When a neutral vacant Pd site (next to 10 Mg) in Mg9 Pd3 Sr1 (space group P-1) (calculated in a cell of 26 atoms) is calculated with r2SCAN, the DOS within ~0.4 eV of E_F is 0.430 states/eV per atom. When a neutral Zn-on-Mg antisite (next to 7 Mg, 1 Y and 6 Zn) in Mg7 Y1 Zn5 (space group Cm) (relative to the pure elements, supercell of 26 atoms) is calculated with r2SCAN-L (remark: doubtful: it includes the strain energy of another functional's geometry), the E_f is 0.18 eV. We ran OFR2 on a neutral vacant Ca site in Ba1 Ca1 Ga2 Pt2 (space group P-3m1) (relative to the pure elements, supercell of 24 atoms) (remark: doubtful: it includes the strain energy of another functional's geometry) and found that its E_f is 3.03 eV. We ran r2SCAN0 on a neutral Ge-on-Si antisite (site 1 of 4) in Sn3Si4Ge7 (space group Imm2) (28-atom cell) and found that its computed largest gap near E_F is 1.208 eV and its computed gap between the highest occupied and lowest unoccupied levels is 1.208 eV. When a neutral vacant Te site in Ge2 La5 Te1 (space group Fmmm) (calculated in a cell of 32 atoms) is calculated with PBEsol, the avg. 1NN radial relaxation around the defect (+ outward, − inward) is -0.029 Å and the largest displacement of a host atom is 0.814 Å. We ran r2SCAN on F18 Pb2 Sr1 Zr3 (space group Immm) and found that its volume per atom is 22.2 Å^3/atom. We ran HISS on a (110) film of Ag1 In5 Mg4 (approximately 9 Å thick, with Sn on the outermost In sites) and found that its DOS within ~0.2 eV of E_F is 0.282 states/eV per atom. We ran SevenNet-0 (machine-learned potential) on Ag1 Al3 Cu1(110) surface (space group I4mm) (5.9 Å slab) and found that its surface energy is 0.79 J m-2.